DFT results

Task: estimate the r²SCAN+rVV10 result for a slab model of the orthorhombic Pca21 ZrO2 (110) surface (free-standing, 8 cation layers) (polar c axis, 1×2 supercell, clean surfaces) (remark: not checked against measurements).
Answer: polar displacement in the film's middle as a share of the bulk's (along the bulk's direction) 96 %, polar displacement of the cations relative to the anions in the film's middle (in-plane magnitude) 0.278 Å and polar displacement of the cations relative to the anions in the film's middle (out-of-plane magnitude) 0.000 Å

Task: estimate the r²SCAN+rVV10 result for a slab model of the orthorhombic Pca21 HfO2 (010) surface (free-standing, 6 cation layers) (polar axis along c, each face with 1 extra O in peroxide form per 26 Å² surface cell) (remark: not checked against measurements).
Answer: polar displacement in the film's middle as a share of the bulk's (along the bulk's direction) 89 %, polar displacement of the cations relative to the anions in the film's middle (in-plane magnitude) 0.261 Å and polar displacement of the cations relative to the anions in the film's middle (out-of-plane magnitude) 0.000 Å

Task: estimate the r²SCAN+rVV10 result for a slab model of the orthorhombic Pca21 Hf0.5Zr0.5O2 (110) surface (free-standing, 8 cation layers) (alternating hafnium and zirconium planes, polar along c, oxygen atoms added in peroxide form, 3 for every 37 Å² of each face) (remark: not checked against measurements).
Answer: polar displacement in the film's middle as a share of the bulk's (along the bulk's direction) 96 %, polar displacement of the cations relative to the anions in the film's middle (in-plane magnitude) 0.277 Å and polar displacement of the cations relative to the anions in the film's middle (out-of-plane magnitude) 0.002 Å